First-principles data

| compound | space group | theory | G [GPa] | modulus of elasticity in tension [GPa] | lab value |
|---|---|---|---|---|---|
| ScRhZn | Pnma | r2SCAN | 26 | 73 | - |
| PrAsO3 | P21/m | r2SCAN | 49 | 129 | - |
| Ta6OsPt | Pm-3 | r2SCAN | 130 | 332 | - |
| LaMgGa4 | P6/mmm | r2SCAN | 34 | 88 | - |
| AlB2-type NbB2 | P6/mmm | r2SCAN | 209 | 508 | Young's modulus = 637 GPa (298 K) |
| Ni5GeSi | P4/mmm | r2SCAN | 94 | 244 | - |
| RuRh3 | Pm-3m | r2SCAN | 181 | 451 | - |
| HfZr2N4 | Cmc21 | r2SCAN | 130 | 331 | - |
| Ga2AlN3 | Imm2 | PBEsol | 110 | 276 | - |
| Ca2CuGa | P21/m | r2SCAN | 17 | 44 | - |
| YHfN2 | I41/amd | r2SCAN | 161 | 389 | - |
| Co2N | P4/mmm | r2SCAN | 110 | 280 | - |
| SrAu2S2 | I41/amd | r2SCAN | 14 | 37 | - |
| OsPdSb6 | C2/m | r2SCAN | 56 | 141 | - |
| Zr3S4 | Cmmm | r2SCAN | 52 | 133 | - |
| ScU4N5 | I4/mmm | r2SCAN | 77 | 204 | - |
| CaNi | Cmcm | r2SCAN | 23 | 59 | - |
| Mg2CuZn | Fm-3m | r2SCAN | 36 | 91 | - |
| Ag16In8B8SeS31 | P1 | r2SCAN | 18 | 49 | - |
| Rh2ZrGa | I4/mmm | r2SCAN | 75 | 200 | - |
| Ni4PdPt3 | P4/mmm | r2SCAN | 93 | 246 | - |
| ZrMoN2 | P63/mmc | r2SCAN | 126 | 330 | - |
| MoIn31Sn16S16 | P2 | r2SCAN+rVV10 | 17 | 45 | - |
| Hf2NbAl | Cmcm | r2SCAN | 52 | 137 | - |